Computed values

Calculations on hexagonal Cu2Rh (space group P-62m) with MACE-MPA-0 (machine-learned potential) yield a formation energy from the elements of 0.15 eV/atom.
Calculations on cubic Mo2TaZr (space group Fm-3m) with SCAN+rVV10 yield a formation energy from the elements of -0.04 eV/atom.
Calculations on AsCl2Br (space group P1) with HSE06+D3(BJ) yield a formation energy from the elements of -0.75 eV/atom.
Calculations on rhombohedral Cd2CsBO3Cl2 (space group R32) with r²SCAN+D3(BJ) yield a formation energy from the elements of -1.88 eV/atom.
With PET-MAD-S 1.6+D3(BJ) (machine-learned potential), we obtain for tetragonal ordered Cs0.5Rb0.5CdP (space group P4mm) a formation energy from the elements of -0.49 eV/atom.
With BLYP, we obtain for ZnAgIn2Al6 (space group Amm2) (remark: doubtful: it includes the strain energy of another functional's geometry) a formation energy from the elements of 0.02 eV/atom.
Calculations on triclinic LiYNa2I5Br (space group P1) with LDA (remark: doubtful: it includes the strain energy of another functional's geometry) yield a formation energy from the elements of -1.67 eV/atom.
With SevenNet-l3i5 (machine-learned potential), we obtain for cubic TaSnK2O6 (space group Fm-3m) a formation energy from the elements of -2.03 eV/atom.